Calculated properties

Crystal, Case, Method, Remark, "E_seg,min (from a bulk Mo substitutional site, negative if bound) [eV]"
Ar solute at the Σ17 (530)[001] symmetrical tilt GB in bcc Mo, one impurity atom per 0.87 nm², RPBE, the same calculation in r2SCAN missed its lab check, -1.83